{"formula": "TiBe13", "sg": "Fm-3c", "xc": "r²SCAN+rVV10", "density [g/cm³]": 2.28, "energy above competing phases [meV/atom]": 27, "cohesive energy [eV/atom]": 4.08, "states at Fermi level [per eV per atom]": 0.23}
{"formula": "Ba2ScSbO6", "sg": "Fm-3m, No. 225", "expt.": "Ba2ScSbO6 (tetragonal): density 6.54 g/cm³", "xc": "r2SCAN", "density [g/cm³]": 6.42, "energy above competing phases [meV/atom]": -126, "cohesive energy [eV/atom]": 5.72}
{"formula": "Rb2NiCl6", "sg": "Fm-3m, No. 225", "xc": "r²SCAN+rVV10", "density [g/cm³]": 3.26, "energy above competing phases [meV/atom]": -10, "cohesive energy [eV/atom]": 3.11}
{"formula": "NaNiH3", "sg": "Pm-3m, No. 221", "xc": "r²SCAN+rVV10", "density [g/cm³]": 3.73, "energy above competing phases [meV/atom]": -1, "cohesive energy [eV/atom]": 2.84, "states at Fermi level [per eV per atom]": 0.16}
{"formula": "Sc4(SO4)5(S2O3)", "sg": "P1", "xc": "r2SCAN", "density [g/cm³]": 2.52, "energy above competing phases [meV/atom]": 35, "cohesive energy [eV/atom]": 5.15}
{"formula": "tetragonal WO3", "sg": "P4/ncc, No. 130", "expt.": "WO3 (P21/c): density 7.16 g/cm³ (specific gravity), cohesive energy 2439.8 kJ/mol (standard enthalpy of atomisation at 298 K)", "xc": "r2SCAN", "density [g/cm³]": 7.11, "energy above competing phases [meV/atom]": 5, "cohesive energy [eV/atom]": 6.43}
{"formula": "Hf3BiN", "sg": "Pm-3m", "xc": "PBE", "density [g/cm³]": 13.47, "cohesive energy [eV/atom]": 5.85, "states at Fermi level [per eV per atom]": 1.74}
{"formula": "Zr3Al", "sg": "Pm-3n", "expt.": "Zr3Al (Pm-3m): density 5.971 g/cm³ (X-ray density)", "xc": "PBE", "density [g/cm³]": 5.86, "energy above competing phases [meV/atom]": 54, "cohesive energy [eV/atom]": 5.75, "states at Fermi level [per eV per atom]": 1.31}
{"formula": "Ce2Ru5Si4", "sg": "Fmmm", "xc": "r2SCAN", "density [g/cm³]": 7.91, "energy above competing phases [meV/atom]": 60, "cohesive energy [eV/atom]": 6.08, "states at Fermi level [per eV per atom]": 0.72}
{"formula": "UPtAl", "sg": "P-62m, No. 189", "xc": "r2SCAN", "density [g/cm³]": 12.80, "energy above competing phases [meV/atom]": -87, "cohesive energy [eV/atom]": 5.79, "states at Fermi level [per eV per atom]": 0.57}
{"formula": "H4P4O12", "sg": "I-4, No. 82", "expt.": "H4P4O12 (phase not stated): density 2.2 g/cm³", "xc": "r2SCAN", "density [g/cm³]": 1.67, "cohesive energy [eV/atom]": 4.71}
{"formula": "MgSiAs2", "sg": "P-42c", "xc": "r2SCAN", "density [g/cm³]": 3.59, "energy above competing phases [meV/atom]": 53, "cohesive energy [eV/atom]": 3.40}
{"formula": "Ag2F5", "sg": "C2/m, No. 12", "xc": "r2SCAN", "density [g/cm³]": 4.53, "energy above competing phases [meV/atom]": 5, "cohesive energy [eV/atom]": 2.69}
{"formula": "TlF", "sg": "I-43d, No. 220", "expt.": "TlF (Pbcm): cohesive energy 582 kJ/mol, or 3.02 eV per atom (heats of formation); TlF (α): density 8.36 g/cm³", "xc": "r²SCAN+rVV10", "density [g/cm³]": 7.34, "cohesive energy [eV/atom]": 3.32}
{"formula": "2H-NbSe2", "sg": "P6_3/mmc, No. 194", "expt.": "density 6480 kg/m³", "xc": "optB86b-vdW", "density [g/cm³]": 6.45, "states at Fermi level [per eV per atom]": 0.947}
{"formula": "K2CdPdF6", "sg": "Fm-3m, No. 225", "xc": "r2SCAN", "density [g/cm³]": 4.18, "energy above competing phases [meV/atom]": 40, "cohesive energy [eV/atom]": 3.59}
{"formula": "NaCo2InS4", "sg": "P-3m1, No. 164", "xc": "r²SCAN+rVV10", "density [g/cm³]": 4.11, "energy above competing phases [meV/atom]": 46, "cohesive energy [eV/atom]": 4.02}
{"formula": "Li3SbS4", "sg": "P-43m, No. 215", "xc": "r2SCAN", "density [g/cm³]": 1.96, "cohesive energy [eV/atom]": 3.28}
{"formula": "antifluorite Na2Po", "expt.": "density 4.08 g/cm³ (fluorite type, calculated from lattice parameter)", "xc": "r²SCAN+rVV10", "density [g/cm³]": 4.15, "energy above competing phases [meV/atom]": -153, "cohesive energy [eV/atom]": 2.51}
{"formula": "Cs3LiPb4", "sg": "Cmcm, No. 63", "xc": "r2SCAN", "density [g/cm³]": 5.94, "energy above competing phases [meV/atom]": -19, "cohesive energy [eV/atom]": 2.27}
{"formula": "V2SiB2", "sg": "Cmmm, No. 65", "xc": "r2SCAN", "density [g/cm³]": 5.26, "energy above competing phases [meV/atom]": 160, "cohesive energy [eV/atom]": 5.87, "states at Fermi level [per eV per atom]": 0.54}
{"formula": "Zn2C", "sg": "Pn-3m", "xc": "r2SCAN", "density [g/cm³]": 5.38, "energy above competing phases [meV/atom]": 556, "cohesive energy [eV/atom]": 2.96}
{"formula": "SrNi3O6", "sg": "C2/m, No. 12", "xc": "r2SCAN", "density [g/cm³]": 4.96, "energy above competing phases [meV/atom]": 19, "cohesive energy [eV/atom]": 4.78}
{"formula": "MnNiGe", "sg": "F-43m, No. 216", "xc": "r2SCAN", "density [g/cm³]": 7.12, "cohesive energy [eV/atom]": 4.17, "states at Fermi level [per eV per atom]": 0.49}